Calculated properties

Task: estimate the GW (G₀W₀@r2SCAN) result for defect chalcopyrite cadmium indium telluride in I-4 (start: r²SCAN).
Answer: calculated band gap 1.87 eV
Experiment gives it a band gap of 1.15 eV (293 K, indirect, unpolarized, optical absorption).